DFT results

| Compound | Space group | Theory | Remark | Result |
|---|---|---|---|---|
| RbKAgBi | Ama2 | hybrid DFT (HSE06) | - | calculated band gap 1.33 eV |
| Ru2VO6 | P4_2/mnm | r²SCAN+U | the magnetic order is undecided | net moment 0.11 μB per atom |
| Mn2Au3Si | P2_1/m | DFT (r2SCAN) | - | density 11.21 g/cm³; cohesive energy 3.76 eV/atom; states at Fermi level 0.264 per eV per atom |
| HgThMoSe6 | P1 | r²SCAN+rVV10 | - | volume 27.0 Å³ per atom |